amorphous InAlZnO with metal composition In:Al:Zn = 3:1:2 in atomic ratio
functional: DFT-r2SCAN
remark: a learned potential made the glass; not checked against measurements
P(CN = 4) for Al: 86 %
P(CN = 5) for Al: 12 %
P(CN = 6) for Al: 2 %